Compound	System	Method	Remark	²H C_Q [MHz]	Electric field gradient asymmetry parameter
a-In–Ga–Zn–O with cation ratio In:Ga:Zn = 4:1:1	H atom (neighbours In at 1.86 Å (which has 4 O), In at 2.21 Å (5 O), In at 2.26 Å (4 O); nearest O at 2.46 and 2.70 Å) at an O vacancy holding two H (charge +2; as one H on metal and a hydroxyl; the missing O was bonded to 4 In; nearest metals In at 2.1 Å, In at 2.2 Å, In at 2.3 Å, In at 2.7 Å and In at 3.6 Å)	HSE06 on r2SCAN geometries	such values missed their lab check, which had only other elements; a learned potential made the glass; includes a lasting rearrangement of the glass	0.036	0.52
amorphous Ga-Zn mixed oxide with a molar Ga-to-Zn ratio of 1:5	H atom (of a hydroxyl; nearest O at 1.015 and 1.59 Å; its O has Ga at 1.91 Å (which has 4 O), Zn at 2.02 Å (4 O), Zn at 2.21 Å (4 O)) at interstitial H (charge -1; as a hydroxyl; nearest metals Zn at 2.2 Å, Ga at 2.3 Å, Zn at 2.5 Å, Zn at 2.6 Å and Zn at 2.7 Å)	LAK on r2SCAN geometries	such values missed their lab check, which had only other elements; a learned potential made the glass; metals trap two of the electrons, and in HSE06 such forms are almost never as stable as charge +1; includes a lasting rearrangement of the glass	0.153	0.15
amorphous In-Zn mixed oxide with a molar In-to-Zn ratio of 2:1	H atom (of a hydroxyl; nearest O at 0.991 and 1.71 Å; its O has In at 2.13 Å (which has 6 O), In at 2.22 Å (6 O)) at interstitial H (charge -1; as a hydroxyl; nearest metals In at 2.6 Å, Zn at 2.7 Å, In at 2.7 Å, In at 2.7 Å and Zn at 2.8 Å)	r2SCAN	such values missed their lab check, which had only other elements; a learned potential made the glass; it may ionize in a larger cell; metals trap two of the electrons, and in HSE06 such forms are almost never as stable as charge +1	0.214	0.01
amorphous-phase InGaZnO<sub>4</sub>	H atom (of a hydroxyl; nearest O at 1.011 and 1.63 Å; its O has In at 2.10 Å (which has 5 O), Ga at 2.22 Å (5 O), In at 2.28 Å (7 O)) at interstitial H (charge -1; as a hydroxyl; nearest metals In at 2.4 Å, Zn at 2.5 Å, Ga at 2.6 Å, Zn at 2.9 Å and In at 3.0 Å)	HSE06 on r2SCAN geometries	such values missed their lab check, which had only other elements; a learned potential made the glass; the structure isn't a minimum in HSE06; it may ionize in a larger cell; metals trap two of the electrons, and in HSE06 such forms are almost never as stable as charge +1	0.172	0.12
amorphous In2O3	H atom (neighbours In at 1.78 Å (which has 3 O), In at 2.10 Å (4 O); nearest O at 2.60 and 2.68 Å) at an O vacancy holding two H (charge 0; as two H on metals; the missing O was bonded to 4 In; nearest metals In at 2.0 Å, In at 2.1 Å, In at 2.9 Å, In at 3.2 Å and In at 3.6 Å)	r2SCAN	such values missed their lab check, which had only other elements; a learned potential made the glass; the structure isn't a minimum in HSE06	0.059	0.21
a-In–Ga–Zn–O with cation ratio In:Ga:Zn = 1:1:2	H atom (neighbours Zn at 1.64 Å (which has 3 O), Ga at 2.02 Å (4 O); nearest O at 2.39 and 2.65 Å) at an O vacancy holding one H (charge -1; as H on metal; the missing O was bonded to 1 In, 1 Ga and 2 Zn; nearest metals In at 1.7 Å, In at 2.1 Å, Zn at 2.2 Å, Ga at 2.7 Å and Zn at 3.2 Å)	LAK on r2SCAN geometries	such values missed their lab check, which had only other elements; a learned potential made the glass; metals trap two of the electrons, and in HSE06 such forms are almost never as stable as charge +1; includes a lasting rearrangement of the glass	0.059	0.23
a-In–Ga–Zn–O with cation ratio In:Ga:Zn = 2:1:2	H atom (of a hydroxyl; nearest O at 0.969 and 2.67 Å; its O has In at 2.16 Å (which has 6 O), In at 2.31 Å (6 O)) at interstitial H (charge +1; as a hydroxyl; nearest metals In at 2.6 Å, In at 2.7 Å, Zn at 2.7 Å, Zn at 2.8 Å and Zn at 3.0 Å)	HSE06 on r2SCAN geometries	such values missed their lab check, which had only other elements; a learned potential made the glass	0.300	0.02
a-In–Ga–Zn–O with cation ratio In:Ga:Zn = 5:1:6	H atom (of a hydroxyl; nearest O at 1.002 and 1.61 Å; its O has Zn at 2.14 Å (which has 4 O), In at 2.20 Å (6 O), In at 2.40 Å (6 O)) at interstitial H (charge -1; as a hydroxyl; nearest metals In at 2.2 Å, Zn at 2.4 Å, Zn at 2.5 Å, In at 2.5 Å and In at 2.9 Å)	HSE06 on r2SCAN geometries	such values missed their lab check, which had only other elements; a learned potential made the glass; metals trap two of the electrons, and in HSE06 such forms are almost never as stable as charge +1; includes a lasting rearrangement of the glass	0.186	0.09
a-In–Ga–Zn–O with cation ratio In:Ga:Zn = 5:1:3	H atom (of a hydroxyl; nearest O at 0.997 and 1.74 Å; its O has Zn at 1.96 Å (which has 4 O), In at 2.20 Å (6 O), In at 2.63 Å (6 O)) at interstitial H (charge +1; as a hydroxyl; nearest metals Zn at 2.4 Å, In at 2.5 Å, In at 2.8 Å, In at 3.0 Å and In at 3.1 Å)	r2SCAN	such values missed their lab check, which had only other elements; a learned potential made the glass	0.201	0.11
amorphous In-Ga-Zn oxide (In:Ga:Zn = 1:4:1)	H atom (of a hydroxyl; nearest O at 1.008 and 1.58 Å; its O has Ga at 1.87 Å (which has 4 O), Ga at 2.11 Å (6 O), Ga at 2.22 Å (5 O)) at an O vacancy holding two H (charge +2; as one H on metal and a hydroxyl; the missing O was bonded to 1 In and 2 Ga; nearest metals Ga at 1.6 Å, Ga at 2.0 Å, In at 2.6 Å, Ga at 3.2 Å and Ga at 3.3 Å)	r2SCAN	such values missed their lab check, which had only other elements; a learned potential made the glass	0.172	0.08
amorphous In-Ga-Zn oxide (In:Ga:Zn = 2:1:3)	H atom (neighbours Ga at 1.61 Å (which has 3 O), In at 2.04 Å (5 O); nearest O at 2.56 and 2.68 Å; H at 2.19 Å) at an O vacancy holding two H (charge 0; as two H on metals; the missing O was bonded to 1 In, 1 Ga and 2 Zn; nearest metals Ga at 1.9 Å, Zn at 2.1 Å, Zn at 2.1 Å, In at 2.4 Å and Zn at 3.3 Å)	r2SCAN	such values missed their lab check, which had only other elements; a learned potential made the glass	0.089	0.03
a-In–Ga–Zn–O with cation ratio In:Ga:Zn = 3:1:2	H atom (of a hydroxyl; nearest O at 0.973 and 2.39 Å; its O has Zn at 1.99 Å (which has 4 O), In at 2.16 Å (6 O), Ga at 2.30 Å (5 O)) at interstitial H (charge +1; as a hydroxyl; nearest metals Zn at 2.5 Å, In at 2.7 Å, Ga at 2.8 Å, Ga at 3.0 Å and In at 3.1 Å)	LAK on r2SCAN geometries	such values missed their lab check, which had only other elements; a learned potential made the glass; the structure isn't a minimum in HSE06	0.277	0.03
amorphous In-Zn mixed oxide with a molar In-to-Zn ratio of 1:3	H atom (neighbours Zn at 1.71 Å (which has 3 O), Zn at 1.72 Å (3 O); nearest O at 2.79 and 2.88 Å) at an O vacancy holding one H (charge -1; as H on metal; the missing O was bonded to 1 In and 3 Zn; nearest metals Zn at 2.0 Å, Zn at 2.1 Å, Zn at 2.4 Å, In at 2.5 Å and Zn at 3.1 Å)	r2SCAN	such values missed their lab check, which had only other elements; a learned potential made the glass; it may ionize in a larger cell; metals trap two of the electrons, and in HSE06 such forms are almost never as stable as charge +1; includes a lasting rearrangement of the glass	0.041	0.77
a-In–Ga–Zn–O with cation ratio In:Ga:Zn = 1:3:6	H atom (of a hydroxyl; nearest O at 0.964 and 2.43 Å; its O has Zn at 1.98 Å (which has 5 O), Ga at 2.02 Å (5 O)) at interstitial H (charge -1; as a hydroxyl; nearest metals Zn at 2.5 Å, Ga at 2.5 Å, In at 2.6 Å, Zn at 2.6 Å and Zn at 2.9 Å)	r2SCAN	such values missed their lab check, which had only other elements; a learned potential made the glass; metals trap two of the electrons, and in HSE06 such forms are almost never as stable as charge +1; includes a lasting rearrangement of the glass	0.302	0.07
a-In–Ga–Zn–O with cation ratio In:Ga:Zn = 2:2:1	H atom (of a hydroxyl; nearest O at 0.979 and 2.12 Å; its O has Ga at 2.02 Å (which has 5 O), Zn at 2.07 Å (4 O), In at 2.48 Å (6 O)) at interstitial H (charge +1; as a hydroxyl; nearest metals Ga at 2.5 Å, Zn at 2.6 Å, In at 2.8 Å, In at 2.8 Å and In at 3.0 Å)	HSE06 on r2SCAN geometries	such values missed their lab check, which had only other elements; a learned potential made the glass	0.259	0.07
a-In–Ga–Zn–O with cation ratio In:Ga:Zn = 4:2:3	H atom (neighbours In at 1.84 Å (which has 6 O), In at 1.87 Å (5 O); nearest O at 2.73 and 2.74 Å) at an O vacancy holding one H (charge -1; as H on metal; the missing O was bonded to 2 In and 1 Ga; nearest metals In at 1.9 Å, In at 2.1 Å, Ga at 2.9 Å, In at 3.1 Å and Ga at 3.2 Å)	HSE06 on r2SCAN geometries	such values missed their lab check, which had only other elements; a learned potential made the glass; it may ionize in a larger cell; metals trap two of the electrons, and in HSE06 such forms are almost never as stable as charge +1; includes a lasting rearrangement of the glass	0.069	0.20
a-In–Ga–Zn–O with cation ratio In:Ga:Zn = 1:1:4	H atom (neighbours Ga at 1.53 Å (which has 3 O), In at 2.32 Å (5 O); nearest O at 2.09 and 2.52 Å) at interstitial H (charge -1; as H on metal; nearest metals Ga at 1.5 Å, In at 2.3 Å, Zn at 2.5 Å, Zn at 2.5 Å and Zn at 3.1 Å)	LAK on r2SCAN geometries	such values missed their lab check, which had only other elements; a learned potential made the glass; usually not the lowest form at this charge; includes a lasting rearrangement of the glass	0.085	0.15
amorphous Ga-Zn mixed oxide with a molar Ga-to-Zn ratio of 1:2	H atom (of a hydroxyl; nearest O at 0.970 and 2.01 Å; its O has Zn at 1.93 Å (which has 4 O), Zn at 2.01 Å (4 O)) at interstitial H (charge +1; as a hydroxyl; nearest metals Zn at 2.5 Å, Zn at 2.7 Å, Zn at 2.8 Å, Ga at 2.8 Å and Ga at 3.1 Å)	LAK on r2SCAN geometries	such values missed their lab check, which had only other elements; a learned potential made the glass; includes a lasting rearrangement of the glass	0.281	0.08
amorphous In-Ga mixed oxide with a molar In-to-Ga ratio of 3:1	H atom (neighbours In at 1.88 Å (which has 5 O), In at 2.16 Å (5 O), In at 2.44 Å (5 O); nearest O at 2.55 and 2.58 Å) at an O vacancy holding one H (charge +1; as H on metal; the missing O was bonded to 4 In; nearest metals In at 2.0 Å, In at 2.4 Å, In at 2.5 Å, In at 2.6 Å and In at 3.2 Å)	r2SCAN	such values missed their lab check, which had only other elements; a learned potential made the glass; the sign means little, as η is near 1	-0.026	0.93
amorphous In-Ga mixed oxide with a molar In-to-Ga ratio of 1:1	H atom (neighbours Ga at 1.58 Å (which has 3 O), In at 2.02 Å (5 O); nearest O at 2.51 and 2.64 Å) at an O vacancy holding one H (charge -1; as H on metal; the missing O was bonded to 3 In and 1 Ga; nearest metals In at 2.0 Å, Ga at 2.1 Å, In at 2.2 Å, In at 2.4 Å and Ga at 3.2 Å)	LAK on r2SCAN geometries	such values missed their lab check, which had only other elements; a learned potential made the glass; it may ionize in a larger cell; metals trap two of the electrons, and in HSE06 such forms are almost never as stable as charge +1	0.097	0.05
a-In–Ga–Zn–O with cation ratio In:Ga:Zn = 2:1:1	H atom (neighbours Zn at 1.67 Å (which has 3 O), In at 1.92 Å (4 O); nearest O at 2.67 and 2.68 Å) at an O vacancy holding one H (charge -1; as H on metal; the missing O was bonded to 3 In and 1 Zn; nearest metals Zn at 1.8 Å, In at 2.2 Å, In at 2.7 Å, In at 2.8 Å and In at 3.4 Å)	LAK on r2SCAN geometries	such values missed their lab check, which had only other elements; a learned potential made the glass; it may ionize in a larger cell; metals trap two of the electrons, and in HSE06 such forms are almost never as stable as charge +1	0.062	0.32
amorphous In-Ga mixed oxide with a molar In-to-Ga ratio of 1:2	H atom (of a hydroxyl; nearest O at 0.978 and 1.93 Å; its O has Ga at 2.09 Å (which has 5 O), In at 2.22 Å (6 O), Ga at 2.30 Å (5 O)) at interstitial H (charge -1; as a hydroxyl; nearest metals Ga at 2.5 Å, In at 2.6 Å, Ga at 2.6 Å, In at 2.8 Å and Ga at 2.9 Å)	LAK on r2SCAN geometries	such values missed their lab check, which had only other elements; a learned potential made the glass; metals trap two of the electrons, and in HSE06 such forms are almost never as stable as charge +1; includes a lasting rearrangement of the glass	0.254	0.08
a-In–Ga–Zn–O with cation ratio In:Ga:Zn = 1:2:1	H atom (neighbours In at 1.88 Å (which has 5 O), In at 2.05 Å (5 O); nearest O at 2.62 and 2.73 Å) at an O vacancy holding one H (charge -1; as H on metal; the missing O was bonded to 2 In and 1 Ga; nearest metals Ga at 1.6 Å, In at 1.9 Å, In at 2.3 Å, In at 3.2 Å and Zn at 3.3 Å)	LAK on r2SCAN geometries	such values missed their lab check, which had only other elements; a learned potential made the glass; metals trap two of the electrons, and in HSE06 such forms are almost never as stable as charge +1; the sign means little, as η is near 1	-0.030	0.99
amorphous Ga-Zn mixed oxide with a molar Ga-to-Zn ratio of 2:1	H atom (neighbours Ga at 1.57 Å (which has 3 O); nearest O at 2.65 and 2.75 Å) at an O vacancy holding two H (charge 0; as two H on metals; the missing O was bonded to 3 Ga; nearest metals Ga at 1.6 Å, Ga at 2.2 Å, Ga at 3.1 Å, Zn at 3.2 Å and Ga at 3.3 Å)	r2SCAN	such values missed their lab check, which had only other elements; a learned potential made the glass	0.071	0.08
amorphous In-Ga mixed oxide with a molar In-to-Ga ratio of 2:1	H atom (of a hydroxyl; nearest O at 1.012 and 1.59 Å; its O has In at 2.20 Å (which has 5 O), In at 2.23 Å (6 O), In at 2.25 Å (6 O)) at an O vacancy holding two H (charge +2; as one H on metal and a hydroxyl; the missing O was bonded to 4 In; nearest metals In at 2.1 Å, In at 2.2 Å, In at 2.3 Å, In at 2.6 Å and In at 3.6 Å)	r2SCAN	such values missed their lab check, which had only other elements; a learned potential made the glass	0.168	0.09
amorphous In-Zn mixed oxide with a molar In-to-Zn ratio of 1:1	H atom (of a hydroxyl; nearest O at 0.976 and 2.06 Å; its O has Zn at 1.96 Å (which has 5 O), Zn at 2.05 Å (4 O), In at 2.25 Å (5 O)) at interstitial H (charge +1; as a hydroxyl; nearest metals Zn at 2.3 Å, Zn at 2.5 Å, In at 2.7 Å, Zn at 2.7 Å and In at 2.9 Å)	LAK on r2SCAN geometries	such values missed their lab check, which had only other elements; a learned potential made the glass; includes a lasting rearrangement of the glass	0.264	0.02
amorphous In-Ga mixed oxide with a molar In-to-Ga ratio of 1:5	H atom (of a hydroxyl; nearest O at 0.979 and 1.86 Å; its O has Ga at 2.00 Å (which has 4 O), In at 2.05 Å (6 O)) at interstitial H (charge -1; as a hydroxyl; nearest metals Ga at 2.5 Å, In at 2.6 Å, Ga at 2.7 Å, Ga at 3.0 Å and Ga at 3.1 Å)	LAK on r2SCAN geometries	such values missed their lab check, which had only other elements; a learned potential made the glass; metals trap two of the electrons, and in HSE06 such forms are almost never as stable as charge +1	0.247	0.06